DFT results

1. splitting of CH2NH* into CH2* and NH* on the Mo3Si(110) surface with silicon as the outermost layer: rev-vdW-DF2 (remark: this method missed its lab check) energy barrier for the surface reaction from the adsorbed initial state 1.43 eV, apparent activation energy relative to the gas-phase reactant -0.27 eV
2. pristine TiN(100), reaction WF6 → WF5* + F* at a full inhibitor layer of aniline (bound by aniline → C6H6N* + ½ H2; 4.5 per nm²), 1.78 nm² cell: r²SCAN+rVV10 (remark: not checked against measurements; from a constrained structure, not a true saddle; the top may be a constrained point on the way into the layer) ΔE‡ relative to the separated reactants 0.71 eV, change in transition-state energy due to the inhibitor (inhibited − uninhibited, most favorable site on each) 3.83 eV